crystal; symmetry; system; functional; remark; result
CoV2RuO6; R3; +2% biaxial strain in the (0001) plane; HSEsol; doubtful; calculated band gap 0.0 eV
InAl5N6; Cm; -; PBEsol; -; volume 11 Å³/atom